Computed values

| crystal | space group | system | method | remark | result | observed |
|---|---|---|---|---|---|---|
| Nb₁₃Pd₃ | Amm2, #38 | - | r2SCAN | - | mean density of states in a window of roughly ±0.4 eV centred on E_F 0.860 states/eV per atom | - |
| Ag2Ga2Se3Po | C2 | neutral Po vacancy, 32-atom cell, from the pure elements | LDA | doubtful: it includes the strain energy of another functional's geometry | defect formation energy 1.3 eV | - |
| HgInCl | I4/mmm | Cd substituting for In, 1 in 10 | LDA | doubtful: it includes the strain energy of another functional's geometry | substitution energy 0.3 eV | - |
| Ta5CN4 | P-6m2 | neutral C vacancy, 40-atom cell, from the pure elements | PBEsol | - | defect formation energy 2.2 eV | - |
| MnFe₂Al₃ | - | (101) film, around 8 Å thick, {310} surface in the parent cubic setting, substitutional Cd on the outermost Al sites | HSE06 | - | calculated energy gap 0.0 eV | - |
| Ni | R-3m | (0001) surface, 12.0 Å film | HISS | doubtful: the cells may be in different spin or electronic states, so their differences needn't come from the stated change | workfunction 4.2 eV | Ni (Fm-3m): work function = 5.03 eV (polycrystal, thermionic) |
| Pt4Ni3Ga | I4/mmm | (100) surface, 5.8 Å film | HSE06 | doubtful: it includes the strain energy of another functional's geometry | specific surface energy 1.9 J/m^2 | - |
| Mg₃HgTe₄ | P4̄3m, #215 | - | PET-OMat-S (machine-learned potential) | - | polycrystalline shear modulus in the Voigt-Reuss-Hill approximation 10.83 GPa; Young's modulus E in the Hill approximation 29.40 GPa; elastic stiffness coefficient c11 42.44 GPa; elastic stiffness coefficient c12 30.10 GPa; elastic stiffness coefficient c44 15.79 GPa; polycrystalline Poisson's ratio ν (Hill average) 0.357 | - |